The Si–Mn complex (SiGa–MnGa) in alpha-GaN (charge 0, spin 5/2, about Cs symmetry, nucleus: Ga with 4 N at 1.90 to 1.96 Å, 3.19 Å from the atom with the most spin, mean of 2 alike) was studied in PBEsol on HSE06 geometries (remark: the isotropic part lacks core polarization), where its ⁶⁹Ga isotropic hyperfine coupling equals 12.0 MHz and its b(⁶⁹Ga) (axial hf term, A∥ = a + 2b) equals 0.64 MHz.